Computed values

orthorhombic Mg3WN4 in No. 31, gap: G0W0, wavelength: 589, thickness: 500
functional: r2SCAN with independent particles and G0W0's gap
spread of the absorption onset energy E_onset between polarisations: 0.02 eV
optical absorption coefficient α at 589 nm: 0.00 per μm
photovoltaic efficiency limit for an absorber thickness of 500 nm: 0.0 %
IPA optical dielectric constant: 4.58
Abbe number (ν_d): 29.4

orthorhombic perovskite CaHfO3, gap: HSE06, wavelength: 257, thickness: 500
functional: r2SCAN with independent particles and HSE06's gap
spread of the absorption onset energy E_onset between polarisations: 0.12 eV
optical absorption coefficient α at 257 nm: 0.00 per μm
photovoltaic efficiency limit for an absorber thickness of 500 nm: 0.0 %
IPA optical dielectric constant: 3.82
Abbe number (ν_d): 45.2

orthorhombic ordered CdTe0.25Se0.75 in No. 25, gap: HSE06, wavelength: 589, thickness: 500
functional: r2SCAN with independent particles and HSE06's gap
spread of the absorption onset energy E_onset between polarisations: 0.17 eV
optical absorption coefficient α at 589 nm: 5.35 per μm
photovoltaic efficiency limit for an absorber thickness of 500 nm: 29.0 %
IPA optical dielectric constant: 6.49

trigonal BaCa2MgSi2O8 in No. 147, gap: HSE06, wavelength: 193, thickness: 500
functional: r2SCAN with independent particles and HSE06's gap
spread of the absorption onset energy E_onset between polarisations: 0.50 eV
optical absorption coefficient α at 193 nm: 0.00 per μm
photovoltaic efficiency limit for an absorber thickness of 500 nm: 0.0 %
IPA optical dielectric constant: 3.04
Abbe number (ν_d): 60.6